Within r2SCAN+rVV10, Ca5P3 in Pnma is found to have an energy above the convex hull of competing phases of 28 meV per atom and a cohesive energy Ec of 3.98 eV/atom. BiB4N4 in R-3m was studied in vdW-DF3-opt2, where its energy above the convex hull of competing phases equals 70 meV per atom and its density of states at the Fermi energy equals 0.05 per eV per atom. Ni5TiGe in I4/mmm was studied in DFT (r2SCAN), where its energy above the convex hull of competing phases equals 17 meV per atom. CuBi in R-3m was studied in optB86b-vdW (remark: with spin-orbit coupling), where its energy above the convex hull of competing phases equals 138 meV per atom. Within DFT (r2SCAN), Au2Cu3Ti in P4/mmm is found to have an energy above the convex hull of competing phases of 71 meV per atom and a density of states at the Fermi energy of 0.42 per eV per atom. Within DFT (r2SCAN), TcTe2O6 in I4cm is found to have an energy above the convex hull of competing phases of 46 meV per atom. Within r2SCAN+U, Cs2BiCu3F11 in Cm is found to have an energy above the convex hull of competing phases of 35 meV per atom. Within r2SCAN+U, V2Fe2O7 in Fdd2 is found to have an energy above the convex hull of competing phases of 39 meV per atom. Within DFT (r2SCAN), Li3B4H15 in Cmmm is found to have an energy above the convex hull of competing phases of 29 meV per atom. Within DFT (r2SCAN), Mn8Si in P2_1/m is found to have an energy above the convex hull of competing phases of 35 meV per atom and a cohesive energy Ec of 3.48 eV/atom. CdInBiTe in P2/m was studied in r2SCAN+rVV10, where its energy above the convex hull of competing phases equals 86 meV per atom and its density of states at the Fermi energy equals 0.00 per eV per atom. Within r2SCAN+U, Cu2Co3O5 in Pc is found to have an energy above the convex hull of competing phases of 48 meV per atom. Within r2SCAN+U, NiIn2GeO6 in P1 is found to have an energy above the convex hull of competing phases of 57 meV per atom. sodium tetratungstate (Na2W4O13) in P-1 was studied in DFT (r2SCAN), where its energy above the convex hull of competing phases equals 65 meV per atom. Sn5CoNa2 in C2 was studied in DFT (r2SCAN), where its energy above the convex hull of competing phases equals 146 meV per atom and its density of states at the Fermi energy equals 0.22 per eV per atom. BeB9O13(OH)3 in P1 was studied in DFT (r2SCAN), where its energy above the convex hull of competing phases equals 47 meV per atom and its cohesive energy Ec equals 6.18 eV/atom. Within r2SCAN+rVV10, In2CrTe6 in P-1 is found to have an energy above the convex hull of competing phases of 107 meV per atom and a cohesive energy Ec of 2.93 eV/atom. IrRh4Zr in P4/mmm was studied in DFT (r2SCAN), where its energy above the convex hull of competing phases equals 25 meV per atom and its density of states at the Fermi energy equals 0.86 per eV per atom. Within r2SCAN+U, iron orthovanadate (FeVO4) in Cc is found to have an energy above the convex hull of competing phases of 57 meV per atom. Sc2Pd3PtGa2 in Pn-3m was studied in DFT (r2SCAN), where its energy above the convex hull of competing phases equals 33 meV per atom and its density of states at the Fermi energy equals 0.44 per eV per atom. Within r2SCAN+rVV10, Fe2SBr2 in Cm is found to have an energy above the convex hull of competing phases of 6 meV per atom. Ir3BSb in P-1 was studied in r2SCAN+rVV10, where its energy above the convex hull of competing phases equals 96 meV per atom, its cohesive energy Ec equals 6.53 eV/atom and its density of states at the Fermi energy equals 0.38 per eV per atom. RuTi2Si in P31m was studied in DFT (r2SCAN), where its energy above the convex hull of competing phases equals 38 meV per atom, its cohesive energy Ec equals 5.90 eV/atom and its density of states at the Fermi energy equals 0.27 per eV per atom. Ni2NbHf in Pm was studied in DFT (r2SCAN), where its energy above the convex hull of competing phases equals 59 meV per atom and its density of states at the Fermi energy equals 0.77 per eV per atom. Within r2SCAN+rVV10, Sc2GeSe5 in P1 is found to have an energy above the convex hull of competing phases of 20 meV per atom. Within DFT (r2SCAN), gallium orthotantalate (GaTaO4) in I4_1/a is found to have an energy above the convex hull of competing phases of 30 meV per atom. WSi2O7 in C2 was studied in r2SCAN+rVV10, where its energy above the convex hull of competing phases equals 16 meV per atom. Re2MoNaO6 in P-1 was studied in DFT (r2SCAN), where its energy above the convex hull of competing phases equals 49 meV per atom. FeMnSe2I in C2/m was studied in r2SCAN+rVV10, where its energy above the convex hull of competing phases equals 75 meV per atom and its cohesive energy Ec equals 3.60 eV/atom. Within DFT (r2SCAN), Ta2Ti3N4 in P-3m1 is found to have an energy above the convex hull of competing phases of 32 meV per atom and a density of states at the Fermi energy of 0.46 per eV per atom. Ti3Mg2O8 in R-3m was studied in hybrid DFT (HSE06), where its energy above the convex hull of competing phases equals 128 meV per atom. Within DFT (r2SCAN), Ni3Fe5AlCr3O15N in Cm is found to have an energy above the convex hull of competing phases of 23 meV per atom.